Computed values

Task: estimate the r2SCAN molecular dynamics result for the recoil ejection of F from the surface of SiO2 α-cristobalite (101) with 4.9 Q3 silanols per nm², subsequently modified by adding 0.6 HF per nm² (single trajectory, F bonded to 1 surface Si atom and 1.62 Å lower than the highest atom, given 8.628 eV of kinetic energy along the outward normal, 1.63 nm² supercell, T = 0 K).
Answer: surface-normal KE of F (t = 63.34 fs) 1.44 eV, surface-normal KE of F (t = 76.84 fs) 1.21 eV, surface-normal KE of F (t = 91.84 fs) 1.08 eV, surface-normal KE of F (t = 106.84 fs) 1.01 eV and surface-normal KE of F (t = 123.34 fs) 0.94 eV

Q: What does r2SCAN molecular dynamics give for the recoil ejection of F from the surface of initially bare Ge(100), with buckled dimers (p(2×2)), then modified (added F: 12.5 per nm²) (kick along the outward normal to the F atom, which has 1 F-Ge bond to the surface and is outermost, 1.28 nm² cell at 0 K, one trajectory after a recoil of 5.395 eV)?
A: The surface-normal KE of F (t = 7.74 fs) is 3.69 eV, the surface-normal KE of F (t = 17.82 fs) is 1.92 eV, the surface-normal KE of F (t = 31.9 fs) is 1.02 eV, the surface-normal KE of F (t = 47.17 fs) is 0.67 eV and the surface-normal KE of F (t = 70.05 fs) is 0.45 eV.

Task: estimate the r2SCAN molecular dynamics result for the recoil ejection of F from the surface of initially bare cubic TaN(100), then modified (added F: 10.4 per nm²) (kick along the outward normal to the F atom, which has 1 F-Ta bond to the surface and is outermost, 0.77 nm² cell at 0 K, one trajectory after a recoil of 6.123 eV).
Answer: surface-normal KE of F (t = 7.21 fs) 4.36 eV, surface-normal KE of F (t = 16.39 fs) 2.39 eV, surface-normal KE of F (t = 28.96 fs) 1.29 eV, surface-normal KE of F (t = 42.3 fs) 0.90 eV and surface-normal KE of F (t = 59.14 fs) 0.72 eV